Computed values

Re at the coincidence interface of Ru(0001) with bcc Ta(110), one solute atom per 0.76 nm², matched at 6:5 surface cells, rotated by 19.5°, Ta strained by 0.2% and -1.8% / RPBE (remark: not checked against measurements; an idealized interface, with no sites tried inside the Ta) / segregation energy at the most stable site, relative to a substitutional site in bulk Ru (negative = favorable segregation): -0.05 eV
hcp Ru (21-31) twin boundary, Mn segregant, 1 solute atom per 0.93 nm² / RPBE (remark: the same calculation in r2SCAN missed its lab check) / segregation energy at the most stable site, relative to a substitutional site in bulk Ru (negative = favorable segregation): -0.33 eV